β-Si3N4(0001) carrying 6.0 nm⁻² NH2 and 6.0 nm⁻² NH, NH2-to-F exchanged at 4.0 nm⁻², one impact of a neutral 25 eV Ar atom, incident along the normal, aimed at a point 0.1 Å from the highest Si atom, on a line that passes 0.54 Å from H 0.8 Å above the top and 0.95 Å from N at the top, slab at 0 K
functional: r²SCAN molecular dynamics
remark: not checked against measurements; a longer run might end differently; one trajectory, not a mean
number of the slab's bonds left broken: 0.00

pristine (-111) facet of m-HfO2, one impact of a neutral 25 eV Cl atom, normal incidence (θ = 0°), target point 0.1 Å from the highest Hf atom, passing 1.69 Å from O at top level and 0.10 Å from Hf 0.9 Å beneath the top, slab held at 0 K
functional: r²SCAN molecular dynamics
remark: not checked against measurements; one trajectory, not a mean
number of the slab's bonds left broken: 0.00

Cl-covered Si0.5Ge0.5(100)(2×1) (two Cl per dimer, one on each atom), one impact of a neutral 25 eV Kr atom, perpendicular incidence, path 0.53 Å from Cl lying 2.0 Å above the top and 1.22 Å from Ge lying at the top itself, slab temperature 0 K
functional: PBEsol molecular dynamics
remark: not checked against measurements; one trajectory, not a mean
number of the slab's bonds left broken (between the atoms that remain, after relaxing): 6
number of new bonds in the slab (between the atoms that remain, after relaxing): 11

amorphous SiO2 grafted with 4.1 Si-CH3 per nm², one impact of a neutral 25 eV Ar atom, 0° incidence, targeted 0.1 Å from the center of the widest gap between the uppermost atoms, passing 1.83 Å from O at −1.7 Å and 1.53 Å from O at −2.5 Å relative to the top, 0 K slab
functional: RPBE molecular dynamics
remark: not checked against measurements; one trajectory, not a mean; a learned potential made the glass
number of the slab's bonds left broken: 0.00

Si(100)-(2×1), with one H on each dimer atom, one impact of a neutral 5 eV H atom, incident along the normal, aimed at a point 0.1 Å from the highest Si atom, on a line that passes 0.58 Å from H 1.4 Å above the top and 0.10 Å from Si at the top, slab at 0 K
functional: r²SCAN molecular dynamics
remark: not checked against measurements; a longer run might end differently; one trajectory, not a mean
number of the slab's bonds left broken: 0.00

single-layer WSe2, one impact of a neutral 50 eV Ar atom, normal incidence, impact parameter 1.12 Å to a topmost Se and 1.16 Å to W at 1.7 Å below the top, T = 0 K
functional: r²SCAN molecular dynamics
remark: not checked against measurements; a longer run might end differently; one trajectory, not a mean
number of the slab's bonds left broken (between the atoms that remain, after relaxing): 5
number of new bonds in the slab (between the atoms that remain, after relaxing): 3